compound & case & method & remark & result \\
\hline
pyrrole adsorbed on bare θ-TaN(0001), ending in Ta & molecularly adsorbed at 1.12 per nm² & r2SCAN+rVV10 & the surface is metastable, as it has a lower form & deformation energy of the surface 0.15 eV; deformation energy of the adsorbate 4.70 eV; interaction energy of the deformed adsorbate and surface -8.70 eV; nonlocal dispersion term of the adsorption energy -0.60 eV \\
GaMe3 adsorbed on Ru(0001), with a quarter layer of O in hcp hollows (2×2) & molecularly adsorbed at 0.99 per nm² & r2SCAN+rVV10 & at best metastable, as a reacted form is lower in r2SCAN+rVV10 & deformation energy of the surface 0.07 eV; deformation energy of the adsorbate 0.26 eV; interaction energy of the deformed adsorbate and surface -1.60 eV; nonlocal dispersion term of the adsorption energy -0.52 eV \\
Ti(OiPr)4 adsorbed on Si0.5Ge0.5(100)-(2×1), with one H on each dimer atom & coverage 0.41 per nm², intact & r2SCAN+rVV10 & one random arrangement of the alloy & deformation energy of the surface 0.01 eV; deformation energy of the adsorbate 0.04 eV; interaction energy of the deformed adsorbate and surface -0.81 eV; nonlocal dispersion term of the adsorption energy -0.59 eV \\
W(CO)$_{6}$ on bare C54-phase TiSi$_{2}$(001) & molecularly adsorbed at 0.64 per nm² & r2SCAN+rVV10 & the thin slab distorts; the surface is metastable, as it has a lower form; at best metastable, as a reacted form is lower in r2SCAN+rVV10 & deformation energy of the surface 0.59 eV; deformation energy of the adsorbate 6.60 eV; interaction energy of the deformed adsorbate and surface -10.24 eV; nonlocal dispersion term of the adsorption energy -0.76 eV \\
TaCl$_{5}$ adsorbed on the α-cristobalite SiO$_{2}$ (101) surface (4.9 single silanols nm⁻²) & molecularly adsorbed at 0.61 per nm² & r2SCAN+rVV10 & - & deformation energy of the surface 0.29 eV; deformation energy of the adsorbate 0.42 eV; interaction energy of the deformed adsorbate and surface -1.87 eV; nonlocal dispersion term of the adsorption energy -0.43 eV; zero-point energy change on adsorption 0.02 eV; highest harmonic wavenumber of the adsorbate 406 cm-1 \\
SiMe3(OEt) adsorbed on Co(0001), with a full layer of H in fcc hollows & molecularly adsorbed at 1.19 per nm² & r2SCAN+rVV10 & - & deformation energy of the surface 0.00 eV; deformation energy of the adsorbate 0.02 eV; interaction energy of the deformed adsorbate and surface -0.57 eV; nonlocal dispersion term of the adsorption energy -0.46 eV \\
AlCl3/Si(100)-(2×1)-Cl (one Cl bonded to each dimer atom) & adsorbed without dissociation, 0.85/nm² & r2SCAN+rVV10 & - & deformation energy of the surface 0.07 eV; deformation energy of the adsorbate 0.14 eV; interaction energy of the deformed adsorbate and surface -0.69 eV; nonlocal dispersion term of the adsorption energy -0.26 eV; zero-point energy change on adsorption 0.02 eV; highest harmonic wavenumber of the adsorbate 590 cm-1 \\
O$_{2}$/a-HfO$_{2}$ (6.7 F nm⁻²) & molecularly adsorbed at 0.84 per nm² & r2SCAN+rVV10 & one small patch, and a learned potential made the glass; the surface is metastable, as it has a lower form & deformation energy of the surface 0.01 eV; deformation energy of the adsorbate 0.00 eV; interaction energy of the deformed adsorbate and surface -0.31 eV; nonlocal dispersion term of the adsorption energy -0.15 eV; zero-point energy change on adsorption 0.02 eV; highest harmonic wavenumber of the adsorbate 1616 cm-1 \\
AlMe2Cl on the (100) face of bare Cu & molecularly adsorbed at 0.99 per nm² & r2SCAN+rVV10 & - & deformation energy of the surface 0.08 eV; deformation energy of the adsorbate 0.99 eV; interaction energy of the deformed adsorbate and surface -2.60 eV; nonlocal dispersion term of the adsorption energy -0.47 eV \\
CF$_{2}$ on hydroxylated monoclinic ZrO$_{2}$($\bar{1}$11) with 4.5 bridging OH per nm² & molecularly adsorbed at 0.75 per nm² & r2SCAN+rVV10 & at best metastable, as a reacted form is lower in r2SCAN+rVV10 & deformation energy of the surface 0.92 eV; deformation energy of the adsorbate 0.69 eV; interaction energy of the deformed adsorbate and surface -3.41 eV; nonlocal dispersion term of the adsorption energy -0.23 eV; zero-point energy change on adsorption 0.09 eV; highest harmonic wavenumber of the adsorbate 1075 cm-1 \\
CO on hydroxylated wurtzite ZnO (10$\bar{1}$0) with 3.0 on-top OH, 3.0 bridging OH and 3.0 co-adsorbed H$_{2}$O molecules per nm² & molecularly adsorbed at 0.75 per nm² & r2SCAN+rVV10 & at best metastable, as a reacted form is lower in r2SCAN+rVV10 & deformation energy of the surface 0.01 eV; deformation energy of the adsorbate 0.00 eV; interaction energy of the deformed adsorbate and surface -0.24 eV; nonlocal dispersion term of the adsorption energy -0.12 eV; zero-point energy change on adsorption 0.02 eV; highest harmonic wavenumber of the adsorbate 2191 cm-1 \\
Mo(C$_{6}$H$_{6}$)$_{2}$ on O-precovered W(110) (half monolayer, threefold hollows, 2×1 periodicity) & molecularly adsorbed at 0.88 per nm² & r2SCAN+rVV10 & - & deformation energy of the surface 0.03 eV; deformation energy of the adsorbate 0.01 eV; interaction energy of the deformed adsorbate and surface -1.30 eV; nonlocal dispersion term of the adsorption energy -0.63 eV \\
Ge(100)-(2×1) with one H on each dimer atom and adsorbed NF$_{3}$ & molecularly adsorbed at 0.78 per nm² & r2SCAN+rVV10 & at best metastable, as a reacted form is lower in r2SCAN+rVV10 & deformation energy of the surface 0.00 eV; deformation energy of the adsorbate 0.00 eV; interaction energy of the deformed adsorbate and surface -0.19 eV; nonlocal dispersion term of the adsorption energy -0.14 eV; zero-point energy change on adsorption 0.01 eV; highest harmonic wavenumber of the adsorbate 1036 cm-1 \\
ZrCl$_{4}$ on C(100)-(2×1):H with one H per dimer carbon & molecularly adsorbed at 0.99 per nm² & r2SCAN+rVV10 & - & deformation energy of the surface 0.00 eV; deformation energy of the adsorbate 0.00 eV; interaction energy of the deformed adsorbate and surface -0.39 eV; nonlocal dispersion term of the adsorption energy -0.32 eV; zero-point energy change on adsorption 0.01 eV; highest harmonic wavenumber of the adsorbate 425 cm-1 \\
EtSH adsorbed on bare bixbyite In2O3(111) & molecularly adsorbed at 0.56 per nm² & r2SCAN+rVV10 & at best metastable, as a reacted form is lower in r2SCAN+rVV10 & deformation energy of the surface 0.14 eV; deformation energy of the adsorbate 0.01 eV; interaction energy of the deformed adsorbate and surface -1.21 eV; nonlocal dispersion term of the adsorption energy -0.32 eV \\
HfCp(NMe2)3 adsorbed on bare Ta(110) & molecularly adsorbed at 0.81 per nm² & r2SCAN+rVV10 & - & deformation energy of the surface 0.76 eV; deformation energy of the adsorbate 2.24 eV; interaction energy of the deformed adsorbate and surface -6.17 eV; nonlocal dispersion term of the adsorption energy -1.31 eV \\
Mo(110) with adsorbed N$_{2}$H$_{4}$ and no other surface species or termination layer & molecularly adsorbed at 0.89 per nm² & r2SCAN+rVV10 & - & deformation energy of the surface 0.14 eV; deformation energy of the adsorbate 0.27 eV; interaction energy of the deformed adsorbate and surface -2.30 eV; nonlocal dispersion term of the adsorption energy -0.30 eV; zero-point energy change on adsorption 0.07 eV; highest harmonic wavenumber of the adsorbate 3465 cm-1 \\
WF6 adsorbed on bare GaAs(110) & coverage 0.74 per nm², intact & r2SCAN+rVV10 & - & deformation energy of the surface 0.28 eV; deformation energy of the adsorbate 1.42 eV; interaction energy of the deformed adsorbate and surface -2.28 eV; nonlocal dispersion term of the adsorption energy -0.36 eV \\
RuCp2 adsorbed on bare RuO2(110) & molecularly adsorbed at 0.85 per nm² & r2SCAN+rVV10 & the slab's magnetism is unchecked; the slab's magnetism is probably much exaggerated & deformation energy of the surface 0.16 eV; deformation energy of the adsorbate 0.08 eV; interaction energy of the deformed adsorbate and surface -1.50 eV; nonlocal dispersion term of the adsorption energy -0.62 eV \\
BuSH adsorbed on amorphous Si2N2O with 1.7 NH2, 3.4 OH and 3.4 NH per nm² & molecularly adsorbed at 0.85 per nm² & r2SCAN+rVV10 & one small patch, and a learned potential made the glass; the surface is metastable, as it has a lower form & deformation energy of the surface 0.06 eV; deformation energy of the adsorbate 0.04 eV; interaction energy of the deformed adsorbate and surface -0.82 eV; nonlocal dispersion term of the adsorption energy -0.36 eV \\
atomic N adsorbed on bare amorphous InGaZnO4 & coverage 0.86 per nm² & r2SCAN+rVV10 & one small patch, and a learned potential made the glass; a bond of the surface opens & deformation energy of the surface 2.17 eV; interaction energy of the deformed adsorbate and surface -4.45 eV; nonlocal dispersion term of the adsorption energy -0.06 eV; zero-point energy change on adsorption 0.11 eV; highest harmonic wavenumber of the adsorbate 1111 cm-1 \\
H$_{2}$O on clean GaSb(110) & molecularly adsorbed at 0.63 per nm² & r2SCAN+rVV10 & - & deformation energy of the surface 0.12 eV; deformation energy of the adsorbate 0.01 eV; interaction energy of the deformed adsorbate and surface -0.96 eV; nonlocal dispersion term of the adsorption energy -0.11 eV; zero-point energy change on adsorption 0.09 eV; highest harmonic wavenumber of the adsorbate 3622 cm-1 \\
H2O adsorbed on chlorinated α-Al2O3(0001), with 5.1 terminal Cl and 5.1 bridging OH per nm² & coverage 0.73 per nm², intact & r2SCAN+rVV10 & - & deformation energy of the surface 0.90 eV; deformation energy of the adsorbate 0.02 eV; interaction energy of the deformed adsorbate and surface -1.78 eV; nonlocal dispersion term of the adsorption energy -0.17 eV; zero-point energy change on adsorption 0.12 eV; highest harmonic wavenumber of the adsorbate 3740 cm-1 \\
MoOCl4 adsorbed on TiN(111), with a full layer of O in the places of the next N, and H on one O in three & coverage 1.08 per nm², intact & r2SCAN+rVV10 & an idealized termination; a bond of the surface opens & deformation energy of the surface 4.70 eV; deformation energy of the adsorbate 1.78 eV; interaction energy of the deformed adsorbate and surface -8.65 eV; nonlocal dispersion term of the adsorption energy -0.33 eV; zero-point energy change on adsorption 0.01 eV; highest harmonic wavenumber of the adsorbate 735 cm-1 \\
HfCp2Me2 adsorbed on β-Si3N4(0001) with 6.0 NH2 and 6.0 NH per nm² & coverage 0.67 per nm², intact & r2SCAN+rVV10 & - & deformation energy of the surface 0.02 eV; deformation energy of the adsorbate 0.06 eV; interaction energy of the deformed adsorbate and surface -0.77 eV; nonlocal dispersion term of the adsorption energy -0.48 eV \\
RuCp2 adsorbed on a free monolayer of MoS2 & molecularly adsorbed at 0.72 per nm² & r2SCAN+rVV10 & - & deformation energy of the surface 0.00 eV; deformation energy of the adsorbate 0.00 eV; interaction energy of the deformed adsorbate and surface -0.47 eV; nonlocal dispersion term of the adsorption energy -0.36 eV \\
CF$_{4}$ adsorption on AlN(0001) covered by NH$_{2}$ on 0.75 and NH$_{3}$ on 0.25 of the top Al atoms & molecularly adsorbed at 1.00 per nm² & r2SCAN+rVV10 & the slab has an unscreened polarization field & deformation energy of the surface 0.00 eV; deformation energy of the adsorbate 0.00 eV; interaction energy of the deformed adsorbate and surface -0.22 eV; nonlocal dispersion term of the adsorption energy -0.14 eV; zero-point energy change on adsorption 0.01 eV; highest harmonic wavenumber of the adsorbate 1236 cm-1 \\
AlMe3 adsorbed on hydroxylated bixbyite Y2O3(111), with 3.1 bridging OH per nm² & molecularly adsorbed at 0.52 per nm² & r2SCAN+rVV10 & - & deformation energy of the surface 0.39 eV; deformation energy of the adsorbate 0.82 eV; interaction energy of the deformed adsorbate and surface -4.00 eV; nonlocal dispersion term of the adsorption energy -0.40 eV \\
HfCl$_{4}$/(2×2)-O/Pt(111) with a quarter monolayer of fcc-site O & molecularly adsorbed at 0.94 per nm² & r2SCAN+rVV10 & a bond of the surface opens & deformation energy of the surface 2.45 eV; deformation energy of the adsorbate 2.31 eV; interaction energy of the deformed adsorbate and surface -6.84 eV; nonlocal dispersion term of the adsorption energy -0.79 eV; zero-point energy change on adsorption 0.03 eV; highest harmonic wavenumber of the adsorbate 383 cm-1 \\
MoO$_{2}$Cl$_{2}$ on the (101) face of fluorinated anatase TiO$_{2}$ with 5.2 terminal F and 5.2 bridging F per nm² & molecularly adsorbed at 0.86 per nm² & r2SCAN+rVV10 & at best metastable, as a reacted form is lower in r2SCAN+rVV10 & deformation energy of the surface 0.03 eV; deformation energy of the adsorbate 0.02 eV; interaction energy of the deformed adsorbate and surface -0.50 eV; nonlocal dispersion term of the adsorption energy -0.28 eV; zero-point energy change on adsorption 0.02 eV; highest harmonic wavenumber of the adsorbate 1032 cm-1 \\